r²SCAN predicts that an O atom (bonded to 3 In and 1 Zn; to 3 In without the defect; 3.69 Å from the defect) at an O vacancy holding one H (charge -1; as H on metal; the missing O was bonded to 1 In, 1 Ga and 2 Zn; nearest metals Zn at 1.6 Å, Zn at 1.9 Å, Ga at 2.2 Å, In at 2.6 Å and Ga at 3.0 Å) in InGaZnO4 quenched into the amorphous state at 3 K ps⁻¹ (remark: not checked against measurements; a learned potential made the glass; metals trap two of the electrons, and in HSE06 such forms are almost never as stable as charge +1; without the cell's charged background, about 0.2 eV higher per unit of positive charge; with the core hole its sign may differ) has an initial-state contribution to the O 1s binding energy shift from the average over O atoms in the defect-free film of -0.36 eV and a ΔE_B(O 1s, initial state) with respect to the same site in the defect-free cell of 0.21 eV.